First-principles data

formula; space group; case; method; E_sol(Cu) [eV]; solution energy of Cu at the solubility limit [eV]; volume change per Cu solute atom [Å^3]; heat of solution at saturation minus that from the element [eV]
HfN2Y; R-3m, no. 166; Cu at infinite dilution; r²SCAN; 1.84; 1.84; -3.2; 0.00